Simulation summary

Calculations on CsCl-type MnZn with r²SCAN+DMFT at 600 K with a fixed double counting yield an electronic thermal conductivity at 600 K from DMFT of 6.47 W m-1 K-1.

Calculations on tetragonal Fe3AlSi2 (P4/mmm, #123) with r²SCAN+DMFT at 600 K with a fixed double counting (remark: with mostly assumed scattering) yield an electronic thermal conductivity at 600 K from DMFT of 50.6 W m-1 K-1.

With r²SCAN+DMFT at 600 K with a fixed double counting, we obtain for rhombohedral Mn3FeSi4 (R3, #146) (double counting: fixed, bands: r2scan, kelvin: 600) an electronic thermal conductivity at 600 K from DMFT of 7.19 W m-1 K-1.